| Crystal | Space group | Method | Remark | Formation energy per atom [eV atom⁻¹] |
|---|---|---|---|---|
| intermetallic FeCo2Mg4 | #139 | BEEF-vdW | - | 0.29 |
| Mg5CdTeS2Se3 | #25 | r2SCAN meta-GGA | - | -1.27 |
| BaAu2SnS2Se2 | C2 | r2SCAN meta-GGA | - | -0.86 |
| LuAgSSe | #166 | DFT (PBEsol) | - | -1.18 |
| intermetallic HfPdAgGa | #216 | LAK | - | -0.28 |
| intermetallic HfMnAu4 | #12 | OFR2 | doubtful: it includes the strain energy of another functional's geometry | -0.39 |
| chalcopyrite NaPN2 | I-42d | RPA@r2SCAN | - | -0.69 |
| Zn3Si2GeP6 | #5 | DFT-LDA | - | -0.26 |
| SrZnAsF | #129 | PET-MAD-S 1.6 (machine-learned potential) | - | -2.14 |
| potassium hafnium bromide K2HfBr6 | #12 | HSE06 hybrid DFT | doubtful: it includes the strain energy of another functional's geometry | -1.82 |
| Sr2P2O7 | #12 | HSE06 hybrid DFT | doubtful: it includes the strain energy of another functional's geometry | -2.91 |
| Ge7C | #8 | r2SCAN meta-GGA | - | 0.34 |